Simulation summary

* a-InGaZnO₄ at a low density of 4.75 g/cm³, In atom (bonded to 4 O at 2.03 to 2.08 Å), pristine structure from quench run 6: r²SCAN (remark: such values missed their lab check, which had only other elements; a learned potential made the glass; the sign means little, as η is near 1) ¹¹⁵In C_Q -100 MHz, EFG tensor asymmetry 0.94
* Si₀.₅Ge₀.₅(100)-(2×1) slab with one H adsorbed on each atom of the surface dimers, inhibitor layer of (dimethylamino)trimethylsilane (bound by SiMe3(NMe2) + H* → SiC3H9* + C2H7N), lateral cell area: 1.22 nm²: ωB97M-V//r2SCAN+rVV10 (remark: r2SCAN+rVV10 missed its lab check on layers' densities and losses; this layer may not form) saturation coverage θ_sat (filled until no sites remain or further molecules gain over 0.5 eV less than the first) 3.3 molecules per nm²
* a parallel bilayer of MoSe2 in AbA AbA stacking, at +1% biaxial strain, sites lettered from the bottom, anions in capitals: LDA (remark: not checked against measurements) relative energy with respect to AbA BcB stacking 78.62 meV per unit cell, perpendicular distance between facing atomic planes of neighbouring layers 3.798 Å
* Pca2₁ Hf₀.₅Zr₀.₅O₂ with Y on 12.5% and Ta on 12.5% of the cation sites, fully relaxed, one Hf₁₂Zr₁₂Y₄Ta₄O₆₄ SQS, uniform shift-across (SA) switching path through Pbcm, O passing through the cation planes: LDA (remark: not checked against measurements) transition-state energy for polarization switching, relative to the initial polar state 136.8 meV per formula unit, ΔE between final and initial polarization states, E_final − E_initial, with dopants kept on their original sites 0.0 meV per formula unit, spontaneous polarization Ps (half the switched charge along c) 66.8 μC/cm²
* uncovered (111) face of iridium, C atom (in C2H5Zn; bonded to 2 H, C and Zn) of reacted ZnEt2 (split into C2H5Zn (on Ir) and C2H5 (on Ir)), θ = 0.98 nm⁻²: PBEsol ΔSCF on r2SCAN+rVV10 geometries (remark: not checked against measurements; other products may be lower) core-level C 1s binding-energy shift (relative to C bonded to 2 H, C and Zn in gaseous ZnEt2, after adding the adsorbate-free surface's work function) -1.06 eV
* the reaction CH3CH2CH2CH3* → CH3CH2CH2CH2* + H* on Rh(211): harmonic transition-state theory on RPBE//rev-vdW-DF2 log10 of the reverse rate constant in s⁻¹ at 300 °C, per site at unit coverages 5.7, log10 of the reactive sticking coefficient at 300 °C -11.6
* NH* → H* + N* on Ni(111): harmonic transition-state theory on rev-vdW-DF2 (remark: this method missed its lab check on barriers) log10 of the forward rate constant in s⁻¹ at 200 °C 0.8, log10 of the forward rate constant in s⁻¹ at 300 °C 3.1, log10 of the forward rate constant in s⁻¹ at 400 °C 4.7, log10 of the reverse rate constant in s⁻¹ at 300 °C, per site at unit coverages 4.8
* S segregated to the coincidence interface between Cu(001) and TiN(001), one solute atom per 0.83 nm², with TiN strained 1.5% and 1.5% to fit a 13:9 surface-cell match at 33.7° rotation: PBEsol (remark: the same calculation in r2SCAN missed its lab check; an idealized interface, with no sites tried inside the TiN) Rice-Wang strengthening energy per solute atom (positive = strengthening, negative = embrittling), solute remaining on the Cu surface -1.99 eV